Calculations on the aqueous half-reaction [RuO2F2(OH)]⁻ + H2O + 2 H⁺ + 2 e⁻ ⇌ [RuF2(OH)3(H2O)]⁻ with r2SCAN-D4/SMD//B3LYP-D4 with 12 explicit outer waters (remark: the method's mean absolute error on like measurements is 0.30 V) yield a standard-state reduction potential referenced to SHE of 0.90 V.
With r2SCAN+rVV10, we obtain for the reaction Al-O + H2O → Al-OH + H-O of one molecule with one Al-O bond in glassy HfAl₂O₅ (at one 1.77 Å bond picked as typical, with the attacked Al bonded to 4 O, and the leaving O to 2 Al and 1 Hf at angles of 113° and 142° to the bond, before the molecule comes) (remark: a learned potential made the glass) a Bader charge on the attacked Al atom of 2.48 e and a Bader charge q(O) of the leaving atom of -1.57 e.
With rev-vdW-DF2, we obtain for the band of the O-H stretch of hydrogen-bonded OH bonded to Si (the lower in wavenumber of 2 such; one mode per cell) at the reacting site after the step O-H* + Mo(NtBu)2(NMe2)2 → O-Mo(NtBu)2(NMe2)* + HNMe2 on (101)-oriented alpha-cristobalite SiO₂ with 4.9 Q3 Si-OH surface sites per nm² (cell area 1.6 nm²) (remark: the product may have lower forms) a d_avg of the bonds involved in the stretching mode of 1.009 angstrom.
With scalar-relativistic ωB97M-V, we obtain for a neutral Xe atom interacting with a neutral W atom in vacuum (lowest electronic state found, classical scattering, repulsive part of the potential, vs. center-of-mass energy) (remark: not checked against measurements) a momentum transfer cross-section σmt at a collision energy of 100 eV of 6.00 Å², a momentum transfer cross-section σmt at a collision energy of 300 eV of 3.82 Å², a momentum transfer cross-section σmt at a collision energy of 1000 eV of 2.16 Å² and a momentum transfer cross-section σmt at a collision energy of 3000 eV of 1.21 Å².